First-principles data

| Crystal | Case | Functional | Remark | Energy relative to the polar o-phase (Pca2_1) [meV per formula unit] |
|---|---|---|---|---|
| antipolar orthorhombic (Pbca) Hf0.5Zr0.5O2 with Al on 3.12% of the cation sites, Gd on 3.12% of the cation sites and compensating vacancies on 1.56% of the O sites | stress-free, one quasi-random Hf15Zr15AlGdO63 cell | HSE06 on r2SCAN+rVV10 geometries | not checked against measurements | -8.2 |
| tetragonal (P42/nmc) Hf0.5Zr0.5O2 with La on 3.12% of the cation sites and H on 1.56% of the anion sites | stress-free, one quasi-random Zr16Hf15LaO63H cell | HSE06 on r2SCAN+rVV10 geometries | the same calculation in r2SCAN+rVV10 missed its lab check | 54.4 |
| orthorhombic antipolar ZrO$_{2}$ (space group No. 61, Pbca) containing strontium on 6.25% and niobium on 12.5% of its cation sites | stress-free, one quasi-random Zr26Nb4Sr2O64 cell | HSE06 on r2SCAN+rVV10 geometries | not checked against measurements | -0.4 |
| La-doped antipolar Pbca HfO$_{2}$ (La on 6.25% of cation sites, compensating vacancies on 1.56% of O sites) with the dopants filling adjacent cation planes normal to the polar-phase b axis one after another | stress-free, Hf30La2O63 cell | r2SCAN+rVV10 | not checked against measurements | -17.9 |
| ZrO$_{2}$ in the centrosymmetric orthorhombic Pbcn structure with scandium substituting for 6.25% of the cations and chlorine for 3.12% of the anions | stress-free, one quasi-random Zr30Sc2O62Cl2 cell | HSE06 on r2SCAN+rVV10 geometries | not checked against measurements | 11.1 |
| monoclinic Hf$_{0.5}$Zr$_{0.5}$O$_{2}$ (P21/c) alloyed with Y and W at 12.5% and 6.25% of the metal sites, respectively | stress-free, one quasi-random Hf13Zr13Y4W2O64 cell | r²SCAN | not checked against measurements | -43.3 |